Y3Al on amorphous HfO2 by r2SCAN (remark: a learned potential made the glass; this method failed a lab check: effective work function on HfO₂) -> effective work function 3.287 eV